r²SCAN run on wurtzite AlN, pair made of substitutional sulfur on the nitrogen site and substitutional zinc on the aluminum site, charge state 0 (remark: such values missed their lab check) finished: N 1s ΔBE (initial state, defective minus perfect crystal, 2-atom average at 2.4 Å from the defect center) = -0.40 eV, N 1s XPS binding energy shift from the pristine host (initial-state approximation, one atom 2.5 Å away from the defect center) = -0.29 eV, N 1s XPS binding energy shift from the pristine host (initial-state approximation, one atom 3.0 Å away from the defect center) = -0.02 eV, N 1s XPS binding energy shift from the pristine host (initial-state approximation, one atom 3.9 Å away from the defect center) = 0.07 eV, N 1s XPS binding energy shift from the pristine host (initial-state approximation, one atom 5.4 Å away from the defect center) = 0.31 eV
r²SCAN run on wurtzite GaN, pair made of substitutional cadmium on the gallium site and substitutional sulfur on the nitrogen site, charge state 0 (remark: such values missed their lab check) finished: N 1s XPS binding energy shift from the pristine host (initial-state approximation, one atom 2.6 Å away from the defect center) = -0.58 eV, N 1s ΔBE (initial state, defective minus perfect crystal, 2-atom average at 2.7 Å from the defect center) = -0.54 eV, N 1s XPS binding energy shift from the pristine host (initial-state approximation, one atom 3.9 Å away from the defect center) = 0.11 eV, N 1s XPS binding energy shift from the pristine host (initial-state approximation, one atom 4.0 Å away from the defect center) = 0.11 eV, N 1s ΔBE (initial state, defective minus perfect crystal, 2-atom average at 4.2 Å from the defect center) = 0.11 eV
r²SCAN run on h-BN (P63/mmc), C on B's site next to Mg on B's site, at the measured lattice, charge 0 (remark: such values missed their lab check) finished: N 1s XPS binding energy shift from the pristine host (initial-state approximation, one atom 1.0 Å away from the defect center) = -0.36 eV, N 1s XPS binding energy shift from the pristine host (initial-state approximation, one atom 1.9 Å away from the defect center) = -2.37 eV, N 1s XPS binding energy shift from the pristine host (initial-state approximation, one atom 2.2 Å away from the defect center) = 1.24 eV, N 1s XPS binding energy shift from the pristine host (initial-state approximation, one atom 2.4 Å away from the defect center) = -2.55 eV, N 1s XPS binding energy shift from the pristine host (initial-state approximation, one atom 3.0 Å away from the defect center) = 1.37 eV, N 1s XPS binding energy shift from the pristine host (initial-state approximation, one atom 3.1 Å away from the defect center) = 1.06 eV